Computed values

rev-vdW-DF2 gives the dissociation of adsorbed HCOOH into adsorbed HCOO and H on Cl-precovered Mo(110) (8.9 Cl atoms per nm²) (A = 1.12 nm²) (remark: this method missed its lab check on clean surfaces' barriers; the layer rearranges into a higher form than its reference, and a lower one may exist; it binds differently on the clean surface) an ETS(covered) − ETS(clean), both relative to the gas phase of 1.35 eV.

RPBE//rev-vdW-DF2 predicts that the reaction Ni(acac)2* → Ni(CH3C(O)CC(CH3)O)(acac)* + H* on Al/Ni-terminated NiAl(110) precovered with 12.2 Al per nm² (1.64 nm² cell, acac: acetylacetonate) (remark: it binds differently on the clean surface) has an ETS(covered) − ETS(clean), both relative to the gas phase of -0.99 eV.